rev-vdW-DF2 on r2SCAN+rVV10 geometries predicts that the reaction Si-O + H2O → Si-OH + H-O of one molecule with one Si-O bond in low-density amorphous SiO2 network (at one 1.63 Å bond picked as typical, with the attacked Si bonded to 4 O, and the leaving O to 2 Si at an angle of 127° to the bond) (remark: the same calculation in r2SCAN+rVV10 missed its lab check on reaction energies; the glass is a bond-switching model; other bonds change too) has an energy of reaction from the separated gas molecule and glass, negative when energetically favored of 0.50 eV.

PW6B95-D3(BJ)//ωB97X-D3(BJ) gives the gas-phase abstraction Ir(acac)(CO)2 + H → Ir(CH3C(O)CHC(CH2)O)(CO)2 + H2 (acac: acetylacetonate) (remark: the same calculation in ωB97M-V missed its lab check on transition metals' reaction enthalpies) an enthalpy change from reactants to products at 298 K of -44.4 kJ mol⁻¹.